{"formula": "wurtzite CoO(0001) with 5.7 bridging OH per nm² (a model of native cobalt oxide)", "case": "reaction O-H* + Mo(NtBu)2(NMe2)2 → O-Mo(NtBu)2(NMe2)* + HNMe2 (Mo(NtBu)2(NMe2)2 = bis(tert-butylimido)bis(dimethylamido)molybdenum), at a gas pressure of 10 Pa, in a 1.40 nm² simulation cell", "xc": "transition-state theory on optB88-vdW//r2SCAN+rVV10", "remark": "r2SCAN+rVV10 missed its lab check on sticking probabilities; this method nearly closes the oxide's gap", "log10 of the net turnover frequency in s⁻¹ at 150 °C, neglecting competing reactions": 4.2, "log10 of the net turnover frequency in s⁻¹ at 250 °C, neglecting competing reactions": 4.1, "log10 of the net turnover frequency in s⁻¹ at 350 °C, neglecting competing reactions": 4.1, "log10 of the net turnover frequency in s⁻¹ at 450 °C, neglecting competing reactions": 3.9}